Computed values

wurtzite SiGe, (10-10) surface, d_slab = 13.5 Å, hydrogen termination / r2SCAN / ionization potential 4.4 eV
pyrite-type PtBi2 (Pa-3), Ag substituting for Pt, 25% Ag / r2SCAN / lattice constant a 6.833 Å / mean distance from the doped site to its 6 nearest neighbours 2.905 Å / change in volume per atom 2.790 %
Hf2SnSiO8 (Pmm2, #25) / RPBE (remark: doubtful) / hole mass (harmonic mean over directions) 2.598 m_e
HfTeS, sheet / PBE / work function 4.9 eV
diamond-cubic Ge, (111) surface, d_slab = 16.3 Å, hydrogen termination / LDA / distance between the film's outermost nuclei other than H 13.71 Å / shortest distance between two atoms other than H 2.426 Å
CaF2 (Fm-3m, #225) / PBE / lattice constant a 5.516 Å / density 3.090 g/cm³ / mean distance to the nearest neighbour 2.388 Å / shortest distance between two atoms 2.388 Å [measured: a = 5.463 Å (cubic, 300 K), density 3.18 g/cm³ (CaF2 type)]
Cu, slab model of the (111) surface, slab thickness of about 10 Å / revPBE / work function 4.7 eV
PdNiGeSi (Pmn2_1, #31), silicon-site aluminum, on 1 of 8 sublattice sites / PBE / substitution energy -0.4 eV
TaNbAs2 (Imm2, #44), (010) surface, t_film = 5.2 Å / PBEsol / mean distance to the nearest neighbour 2.552 Å / distance between the film's outermost nuclei 3.742 Å / shortest distance between two atoms 2.471 Å
HfSSe (P2_1/m, #11), two-dimensional (2D) nanosheet, N = 2 layers / HSE06@PBE / theoretical band gap 1.6 eV
FeCoNi (I4mm, #107) / EAM (force field) / elastic constant C44 109.3 GPa
B2 NiAl, (110) surface, t_film = 10.2 Å / PBE / density of states within about 0.2 eV of the Fermi level 0.506 states/eV per atom
In3GaSc2N6 (Cm, #8) / PBEsol / volume 14 Å³ per atom
GaAlNP (P3m1, #156), (11-20) surface, t_film = 7.0 Å / PBEsol / surface energy 0.5 J/m²
Al4TeSeS2, neutral tellurium monovacancy in a sheet, 32-atom simulation cell / PBEsol (remark: doubtful) / ionization potential 5.5 eV
KAgCu6O4 (R-3m) / PBEsol / highest zone-centre vibration of the computed cell 713.0 cm⁻¹ / shear modulus (Hill average) 3.72 GPa / Young's modulus (Hill average) 10.97 GPa / elastic constant C11 94.61 GPa / elastic constant C12 83.66 GPa / elastic constant C13 71.70 GPa
InGaAl2O6 (Cm, #8) / LAK / theoretical widest gap near the Fermi level 3.861 eV / theoretical gap between filled and empty levels 3.861 eV
SnSi2Ge3 (P3m1), neutral Ge vacancy (next to 4 Si), 24-atom cell, from the pure elements / WC (remark: doubtful: it includes the strain energy of another functional's geometry) / defect formation energy 2.5 eV
CoPt2NiAl4 (Amm2, #38), neutral cobalt-on-aluminum antisite defect (site 1 of 2), biaxially strained by +1.5% in the (001) plane (ordered-cell indices), supercell of 32 atoms, chemical potentials of the pure elements / r2SCAN (remark: doubtful: it includes the strain energy of another functional's geometry) / defect formation energy 0.7 eV
FeBr2, two-dimensional (2D) nanosheet / PBE / density of states within about 0.4 eV of the Fermi level 0.868 states/eV per atom / spin polarisation near the Fermi level -99.90 % / largest spin moment on one atom 3.495 μB
In4PSb2As (Pm, #6) / PBEsol / mean distance from Sb to its 4 nearest neighbours 2.804 Å / mean distance from As to its 4 nearest neighbours 2.650 Å
In4AlPAs4 (Cm, #8), neutral arsenic monovacancy (site 2 of 4), 30-atom host supercell, chemical potentials taken from the elemental phases / r2SCAN (remark: doubtful: it includes the strain energy of another functional's geometry) / defect formation energy 3.1 eV
Sn2S3Te (Ima2, #46) / PET-OMAD-S (machine-learned potential) / energy of formation -0.3 eV per atom
1T-HfS2 (P-3m1) / PBE+D3(BJ) / lattice constant a 3.607 Å / lattice constant c 5.763 Å [measured: a = 3.625, c = 5.846 Å (CdI2 type)]